- alpha-GaN, Fe incorporated on the Ga sublattice neighboring the Ga vacancy, net spin 3 μB at charge +1 and 2 μB at charge 0: HSE (remark: the spin is unsure; may be a broken-symmetry spin state; the carrier changes its orbital on the way; from an extrapolated curve; such barriers missed their lab check, and real ones can be far lower) classical activation energy for hole capture at charge 0, from the CC diagram 0.02 eV
- reaction AlCpI* → Al(Cp)* + I* on Al-terminated Ni2Al3(10-11): RPBE//rev-vdW-DF2 (remark: this method puts whole depositions too far uphill) reaction energy relative to isolated adsorbed species, without coadsorbate interactions -0.82 eV
- amorphous GeSe, reaction Ge-Ge + HF → Ge-F + H-Ge of one molecule with one Ge-Ge bond, at one 2.62 Å bond picked for a low transition state, with the attacked Ge bonded to 2 Se and 2 Ge, and the leaving Ge to 1 Se and 2 Ge at angles of 81° and 101° to the bond, in the product: r2SCAN+rVV10 (remark: a learned potential made the glass; other bonds change too) Ge(attacked)–Ge(leaving) distance 3.42 Å, r(Ge_attacked–F_molecule) 2.26 Å, separation between the incoming molecule's F and the transferred H 2.13 Å, Ge(leaving)–H(transferred) distance 1.53 Å
- Hf0.5Zr0.5O2 in the tetragonal P42/nmc phase with 3.12% magnesium and 6.25% tantalum substitution on the cation sublattice, stress-free, one quasi-random Zr15Hf14Ta2MgO64 cell: r2SCAN+rVV10 (remark: not checked against measurements; the tetragonal cell is distorted, and is tetragonal only on average) theoretical bandgap energy (counting any defect levels) 4.37 eV
- gaseous Pt(SiH2Cl)(CH3)2Cl(CO)2: ωB97X-D3(BJ) dipole moment 3.05 D
- a single Hf adatom at a close-packed step of Ni(100): RPBE (remark: the same calculation in r2SCAN+rVV10 missed its lab check on metal adatoms; one such structure, met by chance) adsorption energy from the isolated gas-phase atom, surface-incorporated or rearranged configuration -7.009 eV
- surface-hydroxylated α-Al2O3(0001) with bridge-bonded OH at an areal density of 15.3 nm⁻², band of the bend of OH bonded to two Al (the highest in wavenumber of 4 such; one mode per cell) at the reacting site after the step O-SiMe3* + AlMe3 → O-AlMe2* + SiMe4 (earlier: SiMe3(NMe2) binds at O-H and loses NMe2 as HNMe2), 1.4 nm² cell: r2SCAN+rVV10 (remark: not checked against measurements; the product may have lower forms) IR band intensity per simulation cell (electric field along the surface normal) 4.5 km/mol
- amorphous InGaZnO_x (In/Ga/Zn molar ratio 1/4/1), O atom (neighbours Ga at 1.84 Å (which has 4 O), Zn at 1.88 Å (4 O), Ga at 1.93 Å (5 O)), defect-free, quenched sample 4, 1 eV broadening, energy scale calibrated to ZnO's measured peak: LAK with a full core hole on r2SCAN geometries (remark: such values missed their lab check; a learned potential made the glass) E_onset (O K-edge, σ = 0.25 Mb) 532.64 eV, E_centroid (O K-edge XAS, 528–548 eV) 538.85 eV, O K-edge XAS peak position (1st of 4 peaks) 534.1 eV, O K-edge XAS peak position (peak 2 of 4) 537.6 eV, energy position of peak 3 of 4 in the O K-edge absorption spectrum 540.8 eV, O K-edge NEXAFS peak position (4th of 4) 546.3 eV
- hexagonal La2O3 (P-3m1), Hf incorporated on the La sublattice neighboring an O interstitial, charge +2, spin 1/2, about C1 symmetry, nucleus: La with 8 O at 2.34 to 3.03 Å, 2.77 Å from the atom with the most spin: HSE site spin magnetisation (Voronoi-cell integration) -0.006 electrons, p-projected spin magnetization within the atom's PAW sphere -0.001 electrons, d-orbital spin population in the atom's PAW sphere -0.002 electrons, f-orbital spin population in the atom's PAW sphere -0.001 electrons
- amorphous In-Ga oxide (In:Ga = 1:5), O atom (bonded to 1 In and 2 Ga at 1.81 to 2.13 Å), defect-free, quenched sample 8: LAK on r2SCAN geometries (remark: such values missed their lab check; a learned potential made the glass) ¹⁷O QCC (C_Q) 6.88 MHz
- Co-doped Σ9 (114)[1-10] symmetric tilt grain boundary in fcc Rh, substituting for Rh, 0.82 solute atoms per nm²: DFT-LDA magnetic moment of the Co solute 1.51 μB
- 4H-SiC(0001), with one H on each top Si atom, after replacing 9.2 H per nm² by Br, reaction H(surface) + HBr(g) → Br(surface) + H2(g), 0.98 nm² cell: RPBE//r2SCAN+rVV10 (remark: r2SCAN+rVV10 missed its lab check on metals; a rebuilt layer, which a real surface needn't reach; on the hexagonally stacked one of this polytype's two terraces) average reaction energy from zero to this coverage 0.18 eV, mean reaction energy between 6.1 nm⁻² and this coverage 1.13 eV